First-principles data

According to optB88-vdW//rev-vdW-DF2, CHCCHCH(C)O on Mo(111) (remark: the same calculation in rev-vdW-DF2 missed its lab check; some starts fell apart, so it may be short-lived) has a formation energy (against CH4(g), H2O(g) and H2(g)) of 4.17 eV.

At the DFT-r2SCAN level, a Ga atom (neighbours O at 1.80, 1.82 and 1.86 Å; H at 1.69 Å; nearest metal Ga at 3.15 Å; 1.69 Å from the defect) at an O vacancy holding one H (charge -1; as H on metal; the missing O was bonded to 3 In and 1 Ga; nearest metals Zn at 1.4 Å, In at 1.8 Å, In at 2.3 Å, Ga at 3.0 Å and Ga at 3.5 Å) in low-density a-InGaZnO₄ (ρ = 5.53 g/cm³) (remark: not checked against measurements; a learned potential made the glass; metals trap two of the electrons, and in HSE06 such forms are almost never as stable as charge +1; includes a lasting rearrangement of the glass; without the cell's charged background, about 0.2 eV higher per unit of positive charge; with the core hole its sign may differ) shows an initial-state Ga 1s binding-energy shift (relative to its element's mean in the defect-free film) of 0.26 eV and an initial-state Ga 1s binding-energy shift (relative to the same atom without the defect) of 0.52 eV.

According to r²SCAN + a Boltzmann size-effect model, RhBe (space group Pm-3m) ((001) top surface, current in that plane and perpendicular to [100], single crystal with fully diffuse surfaces) (remark: not checked against measurements; its bulk resistivity comes from a calculation that missed its lab check) has a thin-film resistivity at 295 K (5 nm thick) of 11.0 μΩ cm, a thin-film resistivity at 295 K (10 nm thick) of 8.51 μΩ cm and a thin-film resistivity at 295 K (20 nm thick) of 7.19 μΩ cm.

According to DFT-PBEsol, L12 ScIr3 (space group Pm-3m) (r2SCAN structure) has a product ρλ of resistivity and mean free path (constant mean free path) of 6.10 ×10⁻¹⁶ Ω m².

According to ωB97M-V/SMD//B3LYP-D4, the reaction HF + SiH₂(SiH₃)₂ → SiH₂F(SiH₃) + SiH₄ in aqueous solution (1 M undissociated species in pure water, implicit solvent only) (remark: checked against only a few measurements; the continuum hydrates HF too weakly) has a Gibbs energy of reaction at 25 °C of -104.9 kJ/mol and an electronic energy of reaction of -98.1 kJ/mol.

According to LDA on PBEsol geometries, random vacancies on the W sublattice of WSi₂ (space group #139) (12.2 defects per 100 lattice sites, i.e. 37% of the W sublattice) (remark: many defects may have changed form on relaxing; a cell changed shape, which a film might not allow) has a density of states at the Fermi level of 0.22 states/(eV atom).

At the DD-r²SCAN level, substitutional vanadium on the Si site in alpha-quartz SiO₂ (space group #154) (spin state with total moment 1 μB for defect charge 0 and 2 μB for defect charge -1) (remark: such values missed their lab check) shows an emission width at 0 K (electron capture at charge 0) of 0.72 eV and an emission width at 0 K (hole capture at charge -1) of 0.71 eV.

At the DFT-r2SCAN level, Al solute atom at the [1-10]-axis Σ11 symmetric tilt CSL boundary on the (113) plane of fcc Cu (1 solute atom per 0.85 nm²) (remark: only its sign was checked against measurements) shows a Rice-Wang change in the work of separation per solute atom (negative if embrittling) (solute at its most stable site on either fracture surface) of 0.02 eV and a change in the work of separation per area (solute at its most stable site on either fracture surface) of 0.00 J/m².